HISS run on YZrPt6 (P4/mmm, no. 123) finished: density of states within about 0.2 eV of the Fermi energy = 0.316 states/eV per atom